DFT results

AuTePSe (space group R3m, no. 160) | PET-MAD-S 1.6 (machine-learned potential) | lowest optical phonon frequency at Γ (imaginary shown as negative) -143.5 cm^-1
Cu2HgSnS2Se2 (space group Ama2) | PBEsol | mean atomic volume 22.4 Å³/atom
Zn2HgTe3 (space group Imm2, no. 44) | PET-OMAD-S (machine-learned potential) (remark: without LO-TO splitting) | top zone-centre optical mode 185 cm^-1
NbBSe (space group R-3m, no. 166) | rev-vdW-DF2 | density of electronic states g(E) within roughly 0.2 eV on either side of the Fermi level 0.243 states/eV per atom